DFT results

- P_Cu at the Al-terminated θ-CuAl₂(001)/N-terminated WC-type TaN(0001) coincidence interface, most stable site, one solute atom per 1.08 nm², matched at 3:15 surface cells, rotated by 15°, TaN strained by 0.1% and -3.7%: r²SCAN (remark: an idealized interface, with no sites tried inside the TaN) distance from the P solute to the nearest Cu atom 2.29 angstrom, distance from the P solute to the nearest Al atom 2.48 angstrom, V_Vor(P solute) 14.8 Å^3